Computed values

## Ti2MnPt2CuAl2 in P-4m2
r2SCAN results
lattice constant a: 4.279 Å
lattice constant c: 6.099 Å

## Sc3Co2Al4 in P-6, substitutional Zn impurity at the Al site (ZnAl) (8-fold site), site fraction 1/12
r2SCAN results
lattice constant a: 7.245 Å
lattice constant c: 3.241 Å
mean distance from the doped site to its 2 nearest neighbours: 2.528 Å
change in volume per atom: -0.207 %

## CdCN2 in R-3m, substitutional Ge impurity at the N site (GeN), site fraction 1/16
r2SCAN results
lattice constant a: 3.630 Å
lattice constant c: 14.79 Å
mean distance from the doped site to its nearest neighbour: 1.817 Å
change in volume per atom: 6.471 %

## Hf3Ta2Ge3 in P6_3/mcm
r2SCAN results
lattice constant a: 7.850 Å
lattice constant c: 5.395 Å

## LaSc3Zn4 in P4/mmm, substitutional Ta impurity at the Sc site (TaSc) (site 2 of 3), site fraction 1/12
r2SCAN results
lattice constant a: 4.842 Å
lattice constant c: 6.900 Å
mean distance from the doped site to its 14 nearest neighbours: 3.186 Å
change in volume per atom: -1.558 %

## Ag, substitutional Gd (GdAg), site fraction 1/27
PBEsol results
lattice constant a: 4.086 Å
mean distance from the doped site to its 12 nearest neighbours: 2.937 Å
change in volume per atom: 2.503 %

## Ca2Ni4AlSi3 in C222, Pb substituting for Si (4-fold site), 1 in 9
r2SCAN results
lattice constant a: 5.665 Å
lattice constant b: 5.678 Å
lattice constant c: 9.793 Å
mean distance from the doped site to its 4 nearest neighbours: 2.615 Å
change in volume per atom: 3.234 %

## Au3SnP7 in P21/m, Te substituting for P (site 3 of 4), 1 in 28
r2SCAN results
lattice constant a: 6.347 Å
lattice constant b: 11.17 Å
lattice constant c: 6.512 Å
mean distance from the doped site to its 4 nearest neighbours: 2.663 Å
change in volume per atom: 2.187 %

## NiCu3Al2 in P3m1, substitutional Zn impurity at the Al site (ZnAl) (site 1 of 4), with 8.33% zinc
r2SCAN results
lattice constant a: 2.654 Å
lattice constant c: 24.44 Å
mean distance from the doped site to its 12 nearest neighbours: 2.609 Å
change in volume per atom: -0.281 %

## MoPt3Ni3 in P6_3/m
r2SCAN results
lattice constant a: 7.057 Å
lattice constant c: 4.316 Å

## Y2IrPd3Ga4 in P-4m2, Ag substituting for Ir, 1 in 4
r2SCAN results
lattice constant a: 4.165 Å
lattice constant c: 10.53 Å
mean distance from the doped site to its 4 nearest neighbours: 2.592 Å
change in volume per atom: 0.631 %

## MgSn2O5 in Cmc2_1
HSE06 results
lattice constant a: 3.921 Å
lattice constant b: 10.27 Å
lattice constant c: 10.28 Å

## Sr3Au2Sn2 in C2/m
r2SCAN results
lattice constant a: 11.92 Å
lattice constant b: 4.753 Å
lattice constant c: 8.081 Å
density: 6.876 g/cm³
mean distance to the nearest neighbour: 3.022 Å
β of the conventional cell: 109.3 °

## Hf2TiPd2Ni2Sb4 in P1
r2SCAN results
lattice constant a: 4.081 Å
lattice constant b: 6.776 Å
lattice constant c: 7.618 Å

## Zr2AgSe4 in I4_1/amd, substitutional Li impurity at the Ag site (LiAg), site fraction 1/4
r2SCAN results
lattice constant a: 7.899 Å
lattice constant c: 11.20 Å
mean distance from the doped site to its 4 nearest neighbours: 2.513 Å
change in volume per atom: -0.858 %

## Sc2TiGa9 in P4/mmm, Al substituting for Ga (site 4 of 4), 1 in 18
r2SCAN results
lattice constant a: 4.028 Å
lattice constant c: 12.10 Å
mean distance from the doped site to its 12 nearest neighbours: 2.840 Å
change in volume per atom: -0.118 %